## CH3C(CH2)(CH3)N(ads) → CH3C(CH2)CH3(ads) + N(ads) on Mo(110) at a B precoverage of 23.2 nm⁻², cell cross-section 1.12 nm^2
r²SCAN+rVV10//rev-vdW-DF2 results
remark: not checked against measurements
reaction energy E_rxn, non-interacting separate adsorbates: -0.28 eV

## α-Al2O3(0001) with no adsorbates, reaction SiCl3* → SiCl2* + Cl* (further dissociation; following Si2Cl6 → SiCl3* + SiCl3*; the grafted Si is bonded to one O of the surface; SiCl3 = trichlorosilyl), periodic surface cell, 1.37 nm²
HSE06-D3(BJ)//r²SCAN+rVV10 results
remark: not checked against measurements; the initial surface has a lower form
ΔE_rxn: -1.90 eV